1. Pb5CdSeTe5 (space group P3m1), -2.4% biaxial strain in the (0001) plane: HSE06 computed minimum vertical band gap 1.119 eV, directionally averaged hole effective mass (harmonic mean) 0.176 m0, E_strain 8.156 meV/atom, ⟨σ∥⟩ (tension positive) -1.649 GPa